{"formula": "AgLa", "sg": "Pm-3m, #221", "case": "using the ScAg cell parameters", "xc": "PBEsol", "density of states within about 0.2 eV of the Fermi level [states/eV per atom]": 0.981, "mean Fermi velocity [10⁵ m/s]": 5.887, "Drude plasma energy (mean over directions) [eV]": 7.438, "resistivity times mean free path, ρλ (mean over directions) [10⁻¹⁶ Ω m²]": 6.137}
{"formula": "WC-type zirconium monotelluride", "case": "-2.4% [0001] uniaxial strain", "xc": "r2SCAN", "density of states within about 0.2 eV of the Fermi level [states/eV per atom]": 0.152, "mean Fermi velocity [10⁵ m/s]": 2.947, "energy relative to the unstrained cell [meV/atom]": 6.037, "uniaxial stress, positive in tension [GPa]": -3.401}
{"formula": "Al2Mo", "sg": "P6/mmm, #191", "xc": "rSCAN", "density of states within about 0.2 eV of the Fermi level [states/eV per atom]": 0.559}
{"formula": "AlB2-type lutetium diboride", "xc": "LDA (VWN)", "density of states within about 0.2 eV of the Fermi level [states/eV per atom]": 0.291, "mean Fermi velocity [10⁵ m/s]": 6.824}
{"formula": "AgAl3", "sg": "R-3m, #166", "xc": "r2SCAN+rVV10", "density of states within about 0.2 eV of the Fermi level [states/eV per atom]": 0.323, "mean Fermi velocity [10⁵ m/s]": 11.28}
{"formula": "CsCl-type MgPd", "xc": "PBEsol", "density of states within about 0.2 eV of the Fermi level [states/eV per atom]": 0.427, "Drude plasma energy (mean over directions) [eV]": 7.578, "resistivity times mean free path, ρλ (mean over directions) [10⁻¹⁶ Ω m²]": 8.050}
{"formula": "AlB2-type yttrium diboride", "case": "+2% [11-20] uniaxial strain", "xc": "PW91", "density of states within about 0.2 eV of the Fermi level [states/eV per atom]": 0.316, "mean Fermi velocity [10⁵ m/s]": 6.021}
{"formula": "L11 CuPt", "xc": "r2SCAN", "density of states within about 0.2 eV of the Fermi level [states/eV per atom]": 0.388, "mean Fermi velocity [10⁵ m/s]": 8.033}
{"formula": "Ag3Ti", "sg": "I4/mmm, #139", "xc": "PBE", "density of states within about 0.2 eV of the Fermi level [states/eV per atom]": 0.954, "mean Fermi velocity [10⁵ m/s]": 2.629, "largest spin moment on one atom [μB]": 0.001, "spin polarisation near the Fermi level [%]": 14.03}
{"formula": "Cu3Sn", "sg": "Fm-3m", "case": "on the lattice of Cu3Al", "xc": "r2SCAN", "density of states within about 0.2 eV of the Fermi level [states/eV per atom]": 0.176, "mean Fermi velocity [10⁵ m/s]": 13.92, "Drude plasma energy (mean over directions) [eV]": 8.523, "resistivity times mean free path, ρλ (mean over directions) [10⁻¹⁶ Ω m²]": 9.259}
{"formula": "δ′-niobium nitride", "sg": "P63/mmc, #194", "case": "(0001) in-plane biaxial strain of -1.2%", "xc": "r2SCAN", "density of states within about 0.2 eV of the Fermi level [states/eV per atom]": 0.165, "mean Fermi velocity [10⁵ m/s]": 4.477, "energy relative to the unstrained cell [meV/atom]": 7.471, "mean in-plane stress, positive in tension [GPa]": -9.568}
{"formula": "CGeTi2 MAX phase", "sg": "P63/mmc, #194", "case": "-1.5% [0001] uniaxial strain", "xc": "LDA (VWN)", "density of states within about 0.2 eV of the Fermi level [states/eV per atom]": 0.396}